Calculated properties

- [TiO(C4H6O5)(H2O)4]²⁺ complex in water, octahedral, singlet, ligand bound by 1 carboxyl O, protonated at alcohol O and carboxyl O ×2; ligand, in any protonation state: L-malate: B3LYP-D4/C-PCM with 12 explicit outer waters avg. d(Ti–O_carboxyl) 2.506 Å, average Ti–O(oxo) bond length 1.631 Å, mean Ti–O(water) bond distance 2.048 Å, number of H-bonds donated to outer-shell waters 9, number of hydrogen bonds accepted from outer-sphere water molecules 3